PBEsol+SOC gives MoSi2-type Au2Al (I4/mmm, tetragonal) (+0.5% equibiaxial strain in (001)) a min. optical phonon freq. at Γ (imag. as negative) of 93.58 cm-1.

r²SCAN gives ScRu2GeP (I4mm, tetragonal) a formation energy per atom of -0.85 eV per atom.